Computed values

According to harmonic transition-state theory on RPBE//rev-vdW-DF2, the reaction Si3H8* → SiH3SiH2SiH2* + H* on Si-terminated CoSi2(111) precovered with 1.8 PF3 per nm² (A = 1.12 nm²) (remark: the reactant is unbound in this method, so this means little) has a base-10 logarithm of the forward reaction rate constant in s⁻¹ at 200 °C of 5.0, a base-10 logarithm of the forward reaction rate constant in s⁻¹ at 300 °C of 6.2 and a base-10 logarithm of the forward reaction rate constant in s⁻¹ at 400 °C of 7.0.
At the harmonic transition-state theory on r2SCAN+rVV10//rev-vdW-DF2 level, the reaction HCOOH* → CHOH* + O* on Rh(111) precovered with 1.3 acac per nm² (1.57 nm² cell, acac: acetylacetonate) (remark: the same calculation in rev-vdW-DF2 missed its lab check on clean surfaces' barriers; the barrier may be too high, as the path starts above the reactants' lowest state; the slab's lower magnetic state isn't used) shows a base-10 logarithm of the forward reaction rate constant in s⁻¹ at 200 °C of 0.8, a base-10 logarithm of the forward reaction rate constant in s⁻¹ at 300 °C of 2.8, a base-10 logarithm of the forward reaction rate constant in s⁻¹ at 400 °C of 4.2 and a common logarithm of the rate constant of the back reaction in s⁻¹ per site, at 300 °C and unit coverages of 2.8.
According to harmonic transition-state theory on r2SCAN+rVV10//rev-vdW-DF2, the reaction Ru(CH3)Cp(CO)2* → Ru(cyclo[CCHCHCHCH])(CH3)(CO)2* + H* on Ru(0001) precovered with 7.5 CO per nm² (A = 1.59 nm²) (remark: the same calculation in rev-vdW-DF2 missed its lab check on clean surfaces' barriers; may be too fast, as any rise to the separated fragments isn't counted) has a base-10 logarithm of the forward reaction rate constant in s⁻¹ at 200 °C of 7.1, a base-10 logarithm of the forward reaction rate constant in s⁻¹ at 300 °C of 8.1, a base-10 logarithm of the forward reaction rate constant in s⁻¹ at 400 °C of 8.9 and a log10 of the reactive sticking coefficient at 300 °C, neglecting site blocking by the layer of 0.0.
According to harmonic transition-state theory on optB88-vdW//rev-vdW-DF2, the reaction SiH3N(CH3)2* → N(CH3)2* + SiH3* on Mo(111) (remark: the same calculation in rev-vdW-DF2 missed its lab check on barriers; it probably has a faster way to split; no saddle was found on the path) has a base-10 logarithm of the forward reaction rate constant in s⁻¹ at 200 °C of 8.7, a base-10 logarithm of the forward reaction rate constant in s⁻¹ at 300 °C of 9.5, a base-10 logarithm of the forward reaction rate constant in s⁻¹ at 400 °C of 10.0, a common logarithm of the rate constant of the back reaction in s⁻¹ per site, at 300 °C and unit coverages of -1.6 and a log10 of the reaction probability per gas-surface collision at 300 °C of 0.0.
At the harmonic transition-state theory on RPBE//rev-vdW-DF2 level, CH3CH(CH3)OH(a) → CH3CH(CH3)O(a) + H(a) on Ir(111) precovered with 1.9 hexafluoroacetylacetonato ligands/nm² (1.61 nm² cell, hfac: hexafluoroacetylacetonate) (remark: may be too fast, as any rise to the separated fragments isn't counted; the reactant is unbound in this method, so this means little) shows a base-10 logarithm of the forward reaction rate constant in s⁻¹ at 200 °C of 9.2, a base-10 logarithm of the forward reaction rate constant in s⁻¹ at 300 °C of 10.0 and a base-10 logarithm of the forward reaction rate constant in s⁻¹ at 400 °C of 10.5.
At the harmonic transition-state theory on r2SCAN+rVV10//rev-vdW-DF2 level, the reaction Ni(tmeda)Cl2* → NiCl2* + tmeda* on Ni/Si-terminated NiSi(111) precovered with 5.2 CH3 per nm² (1.54 nm² cell, tmeda: tetramethylethylenediamine) (remark: the same calculation in rev-vdW-DF2 missed its lab check on clean surfaces' barriers; DFT didn't follow the whole path; may be too fast, as any rise to the separated fragments isn't counted; may be bound too weakly, as this method favours another spin) shows a base-10 logarithm of the forward reaction rate constant in s⁻¹ at 200 °C of 6.2, a base-10 logarithm of the forward reaction rate constant in s⁻¹ at 300 °C of 7.4, a base-10 logarithm of the forward reaction rate constant in s⁻¹ at 400 °C of 8.2 and a log10 of the reactive sticking coefficient at 300 °C, neglecting site blocking by the layer of -9.6.
According to harmonic transition-state theory on rev-vdW-DF2, the reaction AlH(CH3)2* → Al(CH3)2* + H* on Al-terminated RuAl(100) precovered with 2.5 Me-amd per nm² (1.61 nm² cell, Me-amd: N,N'-dimethylacetamidinate) (remark: this method missed its lab check on clean surfaces' barriers) has a base-10 logarithm of the forward reaction rate constant in s⁻¹ at 200 °C of 4.0, a base-10 logarithm of the forward reaction rate constant in s⁻¹ at 300 °C of 5.7, a base-10 logarithm of the forward reaction rate constant in s⁻¹ at 400 °C of 6.8, a common logarithm of the rate constant of the back reaction in s⁻¹ per site, at 300 °C and unit coverages of 10.5 and a log10 of the reactive sticking coefficient at 300 °C, neglecting site blocking by the layer of -0.1.
At the harmonic transition-state theory on optB88-vdW//rev-vdW-DF2 level, the reaction AlHI2* → AlI2* + H* on Al/Cu-terminated θ-CuAl2(101) (remark: the same calculation in rev-vdW-DF2 missed its lab check on barriers) shows a base-10 logarithm of the forward reaction rate constant in s⁻¹ at 200 °C of 10.3, a base-10 logarithm of the forward reaction rate constant in s⁻¹ at 300 °C of 10.7, a base-10 logarithm of the forward reaction rate constant in s⁻¹ at 400 °C of 11.0, a common logarithm of the rate constant of the back reaction in s⁻¹ per site, at 300 °C and unit coverages of 10.5 and a log10 of the reaction probability per gas-surface collision at 300 °C of 0.0.
At the harmonic transition-state theory on r2SCAN+rVV10//rev-vdW-DF2 level, the reaction Ti(N(CH3)2)4* → Ti(N(CH3)2)3* + N(CH3)2* on Si-terminated C54-TiSi2(111) precovered with 13.2 H per nm² (1.82 nm² cell) (remark: the same calculation in rev-vdW-DF2 missed its lab check on clean surfaces' barriers; the surface itself rearranges; the layer rearranges into a lower form than its reference; the layer has a lower arrangement that the search missed; counts from the reactant's rearranged layer; the top may be too high, as its layer is in a higher form than the reactant's; the search may have missed a lower arrangement of the layer; may include a further rebuilding of the surface; may be too fast, as any rise to the separated fragments isn't counted) shows a base-10 logarithm of the forward reaction rate constant in s⁻¹ at 200 °C of -4.2, a base-10 logarithm of the forward reaction rate constant in s⁻¹ at 300 °C of -1.7 and a base-10 logarithm of the forward reaction rate constant in s⁻¹ at 400 °C of 0.0.
According to harmonic transition-state theory on optB88-vdW//rev-vdW-DF2, NiI2_ads → NiI_ads + I_ads on aluminum-terminated NiAl(100) (remark: the same calculation in rev-vdW-DF2 missed its lab check on barriers) has a base-10 logarithm of the forward reaction rate constant in s⁻¹ at 200 °C of 12.2, a base-10 logarithm of the forward reaction rate constant in s⁻¹ at 300 °C of 12.3, a base-10 logarithm of the forward reaction rate constant in s⁻¹ at 400 °C of 12.3 and a common logarithm of the rate constant of the back reaction in s⁻¹ per site, at 300 °C and unit coverages of 10.7.